DFT results

| formula | space group | case | functional | remark | substitutional energy [eV] |
|---|---|---|---|---|---|
| CdZnO2 | P3m1 | Al substituting for Zn (site 2 of 2), 1 in 8 | DFT (PBE) | - | -3.27 |
| LaYAl2O6 | R32 | Cd substituting for Al, 1 in 8 | DFT (PBEsol) | - | 8.33 |
| MgZnO2 | P-6m2 | Cl substituting for O (next to 3 Mg and 2 Zn), 1 in 16 | DFT-LDA | doubtful: it includes the strain energy of another functional's geometry | 4.76 |
| tetragonal ordered Ga₀.₆Al₀.₄N | I4̄m2, tetragonal | Ga-site Si (SiGa) (site 2 of 2), 1/15 substitution | DFT (PBE) | - | 0.05 |
| orthorhombic Ga₃AlP₃As | Amm2, orthorhombic | Al-site Pb (PbAl), 1/4 substitution | DFT (PBE) | doubtful | 2.51 |
| cubic intermetallic Ac₂ZnPb | Fm3̄m, cubic | Ac-site Sr (SrAc), 1/16 substitution | r2SCAN meta-GGA | - | -0.13 |
| Y3C2I | P-3m1 | P substituting for C, 1 in 8 | LAK | doubtful: it includes the strain energy of another functional's geometry | -2.05 |
| trigonal ordered Si₀.₅Ge₀.₂₅Sn₀.₂₅ | P3m1, trigonal | Sn-site Sb (SbSn), 1/9 substitution | DFT (PBEsol) | - | 0.42 |
| CoNi3Si8 | Pm-3m | Pt substituting for Ni, 1 in 6 | DFT (PBE) | - | 0.12 |
| trigonal niobium silicide (NbSi₂) | P3₁12, trigonal | Nb-site Hf (HfNb), 1/9 substitution | DFT (PBE) | doubtful: it includes the strain energy of another functional's geometry | 0.20 |
| trigonal calcium zinc antimonide (CaZn₂Sb₂) | P3̄m1, trigonal | Sb-site As (AsSb), 1/12 substitution | vdW-DF-cx | doubtful: it includes the strain energy of another functional's geometry | -0.55 |
| Cd3S2Se | P3m1 | As substituting for S (site 2 of 2), 1 in 8 | r²SCAN+D3(BJ)-ATM | - | 2.55 |